First-principles data

formula	space group	system	functional	remark	result	measured
ZrTi4Be5	P4/mmm	-	r2SCAN+rVV10	-	crystallographic density Dx 4.15 g/cm³; decomposition energy (negative if stable) 43 meV per atom; cohesive energy 4.65 eV/atom; total density of states (TDOS) at EF 0.21 per eV per atom	-
D022 NbGa3	-	-	r²SCAN	-	shear modulus 98 GPa; Young's modulus of elasticity 238 GPa	-
tetragonal YZnAsO	#129	-	a search for surface states (r2SCAN)	-	calculated surface Eg with a semi-local functional 1.24 eV	-
monoclinic Ce4Rh4Si3	#15	-	r²SCAN	the magnetic order is undecided	total magnetic moment per atom 0.31 μB per atom	-
chalcopyrite silver gallium telluride	-	-	r2SCAN+rVV10	-	crystallographic density Dx 5.96 g/cm³; decomposition energy (negative if stable) -25 meV per atom; cohesive energy 3.10 eV/atom	density = 6.05 g/cm³ (chalcopyrite, X-ray), cohesive energy = 2.81 eV per atom (heat of atomization)
rhombohedral ScGaO3	#148	-	r²SCAN	-	B0 209 GPa	-
B2 CoGa(1 1 0) slab	#221	slab: large	RPBE	-	adsorption energy of atomic carbon at the GGA-RPBE level 2.56 eV; adsorption energy of atomic oxygen at the GGA-RPBE level 0.31 eV; RPBE adsorption energy difference E_ads(C) − E_ads(O) 2.256 eV	-
trigonal La2MgGa6	#164	-	r²SCAN	-	shear modulus 45 GPa; Young's modulus of elasticity 111 GPa	-
layered perovskite potassium tetrafluorozincate	-	-	r2SCAN+rVV10	-	vertical energy gap from the conduction band edge to the next band up 3.11 eV; smallest energy separation to the next band among states near the valence band maximum 0.24 eV; effective hole mass mh* along the direction of smallest mass 0.86 m_e; splitting between the spin-up and spin-down valence band maxima 0.00 eV; vertical energy spacing from the valence band edge to the next band below 0.32 eV	-
A-site-ordered perovskite NdCu3Fe4O12	-	-	r2SCAN+U	4f moments left out	total magnetic moment per atom 0.00 μB per atom	-
Lu3Co2Ga3	Cmcm	-	r2SCAN+rVV10	-	B0 91 GPa	-
Rh2Pt5	C2/m	(111) surface	r²SCAN	-	electron work function 5.17 eV	-